First-principles data

| formula | symmetry | method | shortest nearest-neighbor distance [Å] |
|---|---|---|---|
| ScAlN2 | Cm | DFT-PBEsol | 1.858 |
| Pt2SSe2Te | Cm | DFT-PBEsol | 2.415 |
| hafnium zirconium molybdenum carbide (HfZr2MoC4) | Cm | DFT-PBE | 2.240 |
| YNbO4 | P21 | DFT-PBEsol | 1.906 |
| Ti2GeSi3 | C2 | DFT-PBEsol | 2.534 |
| Co-Fe compound CoFe | C2/m | DFT-PBE | 2.446 |
| ruthenium nickel silicide (RuNiSi2) | P2_1 | DFT-r2SCAN | 2.348 |
| RuCoGeSi | P2_1 | DFT-PBEsol | 2.332 |
| zirconium titanium nitride (ZrTiN2) | C2/m | DFT-PBEsol | 2.118 |
| Zn2As3I | C2/c | DFT-PBE | 2.456 |
| GeSiO4 | P21/c | DFT-PBEsol | 1.761 |
| monoclinic lanthanum orthotantalate | P2_1/c | DFT (LDA) | 1.913 |
| InGaPAs | Cm | DFT-PBE | 2.380 |
| zinc germanium dinitride (ZnGeN2) | P2_1/c | DFT-PBEsol | 1.851 |
| InScN2 | Cm | DFT-PBEsol | 2.085 |
| hafnium titanium silicide (HfTiSi4) | C2/m | DFT-PBEsol | 2.357 |
| indium gallium phosphide (In2Ga3P5) | Cm | DFT-PBE | 2.378 |
| magnesium titanium trioxide (MgTiO3) | C2/m | DFT-r2SCAN | 1.757 |
| titanium vanadium nitride (Ti5VN6) | C2/m | DFT-r2SCAN | 2.066 |
| PdSeS | P2_1/c | DFT-PBEsol | 2.117 |
| vanadium manganese boride (VMnB8) | P2/m | DFT-PBE | 1.735 |
| GeSiN2O | P2_1 | DFT-PBEsol | 1.635 |
| yttrium scandium niobium oxide (Y2ScNbO7) | Cm | DFT-PBE | 1.826 |
| CaBAs | C2/m | DFT-r2SCAN | 1.556 |